{"compound": "CsKSc2O4", "space_group": "Pm", "method": "r2SCAN", "εs": 19.0}
{"compound": "CsTlO2", "space_group": "C2/c", "method": "r2SCAN", "εs": 8.4}
{"compound": "cubic BAs", "space_group": "F-43m", "method": "r2SCAN", "εs": 9.4}
{"compound": "Ac3AlS6", "space_group": "Cmc2_1", "method": "r2SCAN", "εs": 11.9}
{"compound": "BiSbS3", "space_group": "P21/m", "method": "PBEsol", "εs": 53.7}
{"compound": "Ba2TiS4", "space_group": "Pnma", "method": "r2SCAN+rVV10", "εs": 15.1}
{"compound": "Ca3PN", "space_group": "R-3c", "method": "r2SCAN", "εs": 29.7}
{"compound": "RbPd2Se3", "space_group": "P-3m1", "method": "r2SCAN+rVV10", "εs": 12.9}
{"compound": "LiCdVO4", "space_group": "Cmcm", "method": "r2SCAN", "εs": 9.2}
{"compound": "Ba2HfZrO6", "space_group": "P4/mmm", "method": "r2SCAN", "εs": 45.0}
{"compound": "Lu2MoO6", "space_group": "C2/c", "method": "r2SCAN", "εs": 18.0}
{"compound": "GeIBr", "space_group": "Pnma", "method": "r2SCAN+rVV10", "εs": 52.8}
{"compound": "NaBe4P3", "space_group": "Cmcm", "method": "r2SCAN+rVV10", "εs": 13.1}
{"compound": "Ca2TiO4", "space_group": "Pbca", "method": "r2SCAN", "εs": 59.7}
{"compound": "CsAu3Te2", "space_group": "P-3m1", "method": "r2SCAN", "εs": 10.9}
{"compound": "K2HgO2", "space_group": "I4/mmm", "method": "r2SCAN", "εs": 6.0}